| Formula | Case | Theory | Remark | Result |
|---|---|---|---|---|
| bare β-Ga2O3(010) | surface O atom (bonded to Ga, and to C of the adsorbate; 0.1 Å below the adsorbate-free surface's top heavy atom) beside reacted hexafluorobutadiene (split into F (on Ga) and C4F5 (on Ga and O)), coverage 0.73 per nm² | PBEsol ΔSCF on r²SCAN+rVV10 geometries | its lab check passed, but had no case like this; the surface is metastable, as it has a lower form; other products may be lower | core-level O 1s binding energy (from the vacuum level of the adsorbate-free surface, calibrated to one measured line) 538.55 eV; core-level O 1s binding-energy shift (relative to the substrate's own line) 2.13 eV |
| anatase TiO2(101) fluorinated to 5.2 terminal and 5.2 bridging F per nm² | O atom (in Cl2MoO2; bonded to Mo) of reacted MoO2Cl2 (turned into Cl2FMoO2 (with F from the slab, on F and Ti)), adsorbed at a surface density of 0.86 × 10¹⁴ per cm² | HSE06 ΔSCF on r²SCAN+rVV10 geometries | its lab check passed, but had no case like this; other products may be lower | core-level O 1s binding energy (from the vacuum level of the adsorbate-free surface, calibrated to one measured line) 538.83 eV; core-level O 1s binding-energy shift (relative to the substrate's own line) 1.30 eV |
| bare C54-TiSi2(001) | O atom (bonded to C and Si; one of 2 alike) of intact adsorbed Si(OEt)4, coverage 0.64 per nm² | r²SCAN ΔSCF on r²SCAN+rVV10 geometries | its lab check passed, but had no case like this; the thin slab distorts; the surface is metastable, as it has a lower form | core-level O 1s binding energy (from the Fermi level, calibrated to one measured line) 532.04 eV |
| hydroxylated (-111) face of monoclinic-phase HfO2 bearing 2.3 terminal and 2.3 bridging OH groups per square nanometer | O atom (in C3H7AlO; bonded to C and Al, and to Hf of the surface) of the adsorbed product of the step O-H* + O-AlMe(OiPr)* → (O)2Al(OiPr)* + CH4 (earlier: AlMe2(OiPr) monomer binds at O-H and loses Me as CH4), adsorbed at a surface density of 0.76 × 10¹⁴ per cm² | PBEsol ΔSCF on r²SCAN+rVV10 geometries | its lab check passed, but had no case like this; the product may have lower forms | core-level O 1s binding energy (from the vacuum level of the adsorbate-free surface, calibrated to one measured line) 536.76 eV; core-level O 1s binding-energy shift (relative to the substrate's own line) 1.42 eV |
| hydroxyl-terminated wurtzite ZnO(0001) with bridging OH at a surface density of 5.6 nm⁻² | O atom (in C3H7O; bonded to C, and to Zn of the surface; accepting 2 H bonds from O) of reacted iPrOH (split into C3H7O (on Zn) and H (on O)), adsorbed at a surface density of 0.92 × 10¹⁴ per cm² | r²SCAN ΔSCF on r²SCAN+rVV10 geometries | the slab has an unscreened polarization field; the slab's own field lowers the top's lines by roughly 0.2 eV against the substrate's; other products may be lower | core-level O 1s binding energy (from the vacuum level of the adsorbate-free surface, calibrated to one measured line) 533.89 eV; core-level O 1s binding-energy shift (relative to the substrate's own line) 0.62 eV; initial-state part of the O 1s shift (relative to the substrate's own line) -0.29 eV |
| hydroxylated monoclinic ZrO2(-111) surface (4.5 bridging OH/nm²) | surface O atom (bonded to H and 3 Zr; donating an H bond to Cl; 0.7 Å below the adsorbate-free surface's top heavy atom) beside intact adsorbed TaCl5, adsorbed at a surface density of 0.75 × 10¹⁴ per cm² | PBEsol ΔSCF on r²SCAN+rVV10 geometries | its lab check passed, but had no case like this; a bond of the surface opens | core-level O 1s binding energy (from the vacuum level of the adsorbate-free surface, calibrated to one measured line) 536.62 eV; core-level O 1s binding-energy shift (relative to the substrate's own line) 1.79 eV |
| hydroxyl-terminated α-Al2O3(0001) at a bridging OH coverage of 15.3 nm⁻² | surface O atom (bonded to H and 2 Al, and to Co of the adsorbate; donating an H bond to O; 0.1 Å above the adsorbate-free surface's top heavy atom; one of 2 alike) beside the adsorbed product of the step O-H* + CoCp2 → O-Co(C5H5)* + CpH, adsorbed at a surface density of 0.73 × 10¹⁴ per cm² | r²SCAN ΔSCF on r²SCAN+rVV10 geometries | its lab check passed, but had no case like this; the program warned about the relaxation's electronic state; the product may have lower forms | core-level O 1s binding energy (from the vacuum level of the adsorbate-free surface, calibrated to one measured line) 535.59 eV; core-level O 1s binding-energy shift (relative to the substrate's own line) 1.35 eV; initial-state part of the O 1s shift (relative to the substrate's own line) 0.88 eV; final-state (screening) part of the O 1s shift (relative to the substrate's own line) 0.47 eV |
| trimethylsilylated α-cristobalite SiO2(101) (2.4 OSiMe3/nm², 2.4 OH/nm²) | O atom (in a molecule with no bond to the surface; bonded to C; accepting an H bond from O) of intact adsorbed benzaldehyde, adsorbed at a surface density of 0.61 × 10¹⁴ per cm² | r²SCAN ΔSCF on r²SCAN+rVV10 geometries | its lab check passed, but had no case like this; one of several forms of this termination; at best metastable, as a reacted form is lower | core-level O 1s binding energy (from the vacuum level of the adsorbate-free surface, calibrated to one measured line) 537.09 eV; core-level O 1s binding-energy shift (relative to the substrate's own line) -0.17 eV; initial-state part of the O 1s shift (relative to the substrate's own line) 0.54 eV; final-state (screening) part of the O 1s shift (relative to the substrate's own line) -0.71 eV |
| hydroxylated (111)-oriented slab of bixbyite In2O3 with 3.4 bridged OH groups per nm² | O atom (in HO2; bonded to O, and to 2 In of the surface) of the adsorbed product of the step OH* + H2O2 → OOH* + H2O, adsorbed at a surface density of 0.56 × 10¹⁴ per cm² | r²SCAN ΔSCF on r²SCAN+rVV10 geometries | the product may have lower forms; less sure, as electrons probably drifted into a level that the hole pulls down | core-level O 1s binding energy (from the vacuum level of the adsorbate-free surface, calibrated to one measured line) 536.31 eV; core-level O 1s binding-energy shift (relative to the substrate's own line) 2.44 eV; final-state (screening) part of the O 1s shift (relative to the substrate's own line) 0.74 eV |
| Ge(100)-2×1 surface saturated with H–Ge–Ge–OH dimers, all oriented the same way within a row | surface O atom (bonded to Ge, and to Hf of the adsorbate; 0.1 Å above the adsorbate-free surface's top heavy atom) beside reacted Hf(NMe2)4 (turned into C8H26HfN4O (with H2O from the slab, on Ge and O)), adsorbed at a surface density of 0.78 × 10¹⁴ per cm² | PBEsol ΔSCF on r²SCAN+rVV10 geometries | its lab check passed, but had no case like this; other products may be lower | core-level O 1s binding energy (from the vacuum level of the adsorbate-free surface, calibrated to one measured line) 534.09 eV |
| fluorinated bixbyite Y2O3(111), with 3.1 bridging F per nm² | O atom (in C5H7O2; bonded to C, and to Y of the surface) of reacted acetylacetone (enol) (split into C5H7O2 (on Y) and H (on O)), coverage 0.52 per nm² | PBEsol ΔSCF on r²SCAN+rVV10 geometries | its lab check passed, but had no case like this; other products may be lower | core-level O 1s binding energy (from the vacuum level of the adsorbate-free surface, calibrated to one measured line) 536.33 eV; core-level O 1s binding-energy shift (relative to the substrate's own line) 2.11 eV |
| orthorhombic Hf0.5Zr0.5O2 slab between the (111) surfaces of two TiN electrodes | added O atom (bonded to 4 Ti at 1.90 to 2.01 Å; 2.6 Å into the electrode from the electrode's outer plane that the polarization points towards) at interstitial O (2.6 Å into the electrode from the electrode's outer plane that the polarization points towards) in a stack | LAK ΔSCF on r²SCAN geometries | atoms' shifts narrowly missed their lab check; one small model of the interface; a lower structure may be missing; the stack's own moments are left out | core-level O 1s binding energy (from the Fermi level, calibrated to one measured line) 530.16 eV |